Calculated properties

alpha-quartz silicon(IV) oxide (P3221), Hf substitutional on Si adjacent to a B substitutional on Si, charge 0, spin 1/2, about C1 symmetry, nucleus: O with 1 B at 1.48 Å and 1 Hf at 2.03 Å, with the most spin by PBEsol on HSE06 geometries => a_iso(¹⁷O) -33.6 MHz, A_dip(¹⁷O) (A∥ = A_iso + 2A_dip) -77.1 MHz, nuclear quadrupole coupling constant of ¹⁷O -7.59 MHz, site spin magnetisation (Voronoi-cell integration) 0.505 electrons
α-aluminum(III) oxide, H interstitial defect adjacent to a Ga substitutional on Al, charge 0, spin 1/2, about C3 symmetry, nucleus: O with 4 Al at 1.87 to 1.99 Å and 1 H at 2.02 Å, 2.02 Å from the atom with the most spin, mean of 3 alike by PBEsol on HSE06 geometries (remark: this charge is never the stable one) => a_iso(¹⁷O) -33.7 MHz, A_dip(¹⁷O) (A∥ = A_iso + 2A_dip) -9.27 MHz, nuclear quadrupole coupling constant of ¹⁷O 2.00 MHz, site spin magnetisation (Voronoi-cell integration) 0.053 electrons